Calculated properties

BaCdSn₂F₈ in P2/m; r2SCAN+rVV10; mh* (∥ b) 1.7 mₑ; effective hole mass along the crystallographic c axis 1.9 mₑ
AuIn₅Se₈ in C2; r2SCAN+rVV10; effective mass of holes in a direction inclined at 17° to [101] 0.35 mₑ; effective mass of holes in a direction inclined at 17° to [101̄] 0.92 mₑ; mh* (∥ b) 1.2 mₑ
Sr₂CrBr₆ in P2₁/c; r2SCAN+U+rVV10; mh* (∥ b) 5.5 mₑ; hole band mass in a direction inclined at 19° to [100] 14 mₑ; effective mass of holes at 19° to the ab-plane normal 38 mₑ
LaF₃ in Pnma; DFT-r2SCAN; mh* (∥ b) 4.5 mₑ; effective hole mass along the crystallographic c axis 7.6 mₑ; hole effective mass along [100] 10 mₑ
SrAg₂NpBr₈ in P1̄; r2SCAN+rVV10; hole effective mass mh* at 5° from [001] 1.8 mₑ; effective mass of holes in a direction inclined at 12° to [11̄0] 4.4 mₑ; effective mass of holes in a direction inclined at 16° to [110] 14 mₑ
Na₃Y₂RhO₆ in C2/m; DFT-r2SCAN; hole effective mass mh* at 9° from [001] 5.5 mₑ; hole effective mass at 9 degrees from the direction perpendicular to the bc plane 6.3 mₑ; mh* (∥ b) 9.3 mₑ
Ag₅Rh₂F₁₂ in C2/m; DFT-r2SCAN; mh* (∥ b) 4.5 mₑ; hole effective mass at 6 degrees from the direction perpendicular to the bc plane 5.1 mₑ; hole effective mass mh* at 6° from [001] 37 mₑ
RbTlSiSeS₂ in C2/m; r2SCAN+rVV10; mh* (∥ b) 0.38 mₑ; hole band mass in a direction inclined at 16° to [100] 5.0 mₑ; effective mass of holes at 16° to the ab-plane normal 7.0 mₑ